Task: estimate the r2SCAN+U result for CuMn2(PO4)3 in P-1.
Answer: Cu 3d electron count per atom (filled states) 9.2, Cu 3d-band center vs. VBM (occupied states) -4.03 eV, Mn 3d electron count per atom (filled states) 4.8, Mn 3d-band center vs. VBM (occupied states) -4.05 eV, P 3p electron count per atom (filled states) 1.0 and P 3p-band center vs. VBM (occupied states) -5.64 eV